dmitryivanovite (CaAl2O4), temperature: 300; DFT-r2SCAN; four-phonon contribution to the total scattering rate of heat-carrying phonons at 300 K (BTE, r2SCAN) 13.7 %; cutoff MFP giving half of the total lattice thermal conductivity at 300 K by the BTE with the r2SCAN meta-GGA 17.0 nm
cubic intermetallic Ni3Ga7 [Im-3m], temperature: 300; DFT-r2SCAN; four-phonon contribution to the total scattering rate of heat-carrying phonons at 300 K (BTE, r2SCAN) 7.4 %; cutoff MFP giving half of the total lattice thermal conductivity at 300 K by the BTE with the r2SCAN meta-GGA 35.4 nm; κ_L(isotopically pure)/κ_L(natural) − 1 (r2SCAN, 300 K) 0.4 %
orthorhombic gadolinium magnesium scandium oxide (GdMgScO4) [Pnma], temperature: 300; DFT-r2SCAN; four-phonon contribution to the total scattering rate of heat-carrying phonons at 300 K (BTE, r2SCAN) 7.0 %; cutoff MFP giving half of the total lattice thermal conductivity at 300 K by the BTE with the r2SCAN meta-GGA 16.5 nm
rhombohedral Sb8Te9 [R-3m]; r2SCAN+D4; four-phonon contribution to the total scattering rate of heat-carrying phonons at 300 K (BTE, r2SCAN) 11.6 %; cutoff MFP giving half of the total lattice thermal conductivity at 300 K by the BTE with the r2SCAN meta-GGA 9.6 nm